DFT results

crystal  space group  functional  plasma energy [eV]  rms Fermi velocity ⟨v_F²⟩^(1/2) [×10⁵ m/s]  ρλ [×10⁻¹⁶ Ω m²]  smallest principal plasma frequency [eV]  ω<sub>p</sub>,max [eV]  product of resistivity and electron mean free path along the most favourable axis [×10⁻¹⁶ Ω m²]
Ba2AgAu3Sn4  P-4m2  r²SCAN  4.74  7.60  17.1  3.69  5.18  14.1